DFT results

According to rev-vdW-DF2, the dissociation of adsorbed PFO into adsorbed PF and O on Ir(111) (remark: this method missed its lab check) has an energy barrier for the surface reaction from the adsorbed initial state of 1.57 eV.
At the r²SCAN+rVV10//rev-vdW-DF2 level, SiClOC(CH3)(CHC(CH3)(O))* → acac* + SiCl* on the Si-terminated NiSi2(111) surface (acac: acetylacetonate) (remark: the same calculation in rev-vdW-DF2 missed its lab check) shows an energy barrier for the surface reaction from the adsorbed initial state of 1.36 eV.
At the RPBE//rev-vdW-DF2 level, the reaction Ru(EtCp)(dmpd)* → Ru(CH3C(CH)CHC(CH2)CH3)(EtCp)* + H* on Ru(0001) precovered with 1.3 dmpd per nm² (1.59 nm² cell, dmpd: 2,4-dimethylpentadienyl) (remark: the reactant is unbound in this method, so this means little) shows an energy barrier for the surface reaction from the adsorbed initial state of 1.77 eV.
At the r²SCAN+rVV10//rev-vdW-DF2 level, the reaction SiH3F* → SiH2F* + H* on Mo(321) (remark: the same calculation in rev-vdW-DF2 missed its lab check; it probably has a faster way to split) shows an energy barrier for the surface reaction from the adsorbed initial state of 0.01 eV and an energy of the activated complex relative to the reactant in the gas phase of -2.68 eV.
At the optB88-vdW//rev-vdW-DF2 level, decomposition of adsorbed Al(CH3)Cl2 to adsorbed AlCl2 and adsorbed CH3 on the Rh(211) surface (remark: the same calculation in rev-vdW-DF2 missed its lab check) shows an energy barrier for the surface reaction from the adsorbed initial state of 0.05 eV and an energy of the activated complex relative to the reactant in the gas phase of -2.62 eV.
According to r²SCAN+rVV10//rev-vdW-DF2, splitting of chemisorbed CH2N into adsorbed CH2 and a nitrogen adatom on Si-terminated Mo3Si(110) (remark: the same calculation in rev-vdW-DF2 missed its lab check) has an energy barrier for the surface reaction from the adsorbed initial state of 1.51 eV.
According to r²SCAN+rVV10//rev-vdW-DF2, the dissociation of adsorbed CH3CCH into adsorbed CH2CCH and H on the N/Ti-terminated TiN(100) surface (remark: the same calculation in rev-vdW-DF2 missed its lab check) has an energy barrier for the surface reaction from the adsorbed initial state of 1.08 eV and an energy of the activated complex relative to the reactant in the gas phase of 0.31 eV.
At the rev-vdW-DF2 level, the reaction cyclo[CH(SiCl)CHCHCHCH]* → cyclo[CH(Si)CHCHCHCH]* + Cl* on Si-terminated C49-TiSi2(021) (axes a < c < b) (remark: this method missed its lab check) shows an energy barrier for the surface reaction from the adsorbed initial state of 0.59 eV.